Computed values

* HfZr2Pt3Sn3 (Amm2): PET-OMAD-S (machine-learned potential) (remark: without LO-TO splitting) highest phonon wavenumber at q = 0 (without LO–TO splitting) 204 cm-1
* β-Be3N2, under biaxial strain of +2.4% in the (0001) plane: r2SCAN (remark: without LO-TO splitting) highest phonon wavenumber at q = 0 (without LO–TO splitting) 1139 cm-1
* IBr (P21/c), at 4 GPa: rVV10 (remark: without LO-TO splitting) highest phonon wavenumber at q = 0 (without LO–TO splitting) 205 cm-1
* Cs3Rb5S4 (Pm): PET-OMAD-S (machine-learned potential) (remark: without LO-TO splitting) highest phonon wavenumber at q = 0 (without LO–TO splitting) 191 cm-1
* CdHfO3 (R-3): SevenNet-0 (machine-learned potential) (remark: without LO-TO splitting) highest phonon wavenumber at q = 0 (without LO–TO splitting) 624 cm-1
* Fe2Co (Fd-3m), on the lattice of Fe2Pd: r2SCAN (remark: without LO-TO splitting) highest phonon wavenumber at q = 0 (without LO–TO splitting) 434 cm-1
* Lu2Zr2Se7 (Fd-3m): PBEsol (remark: without LO-TO splitting) highest phonon wavenumber at q = 0 (without LO–TO splitting) 238 cm-1
* Zn6MgS6Se (R3m): PET-OMat-S (machine-learned potential) (remark: without LO-TO splitting) highest phonon wavenumber at q = 0 (without LO–TO splitting) 359 cm-1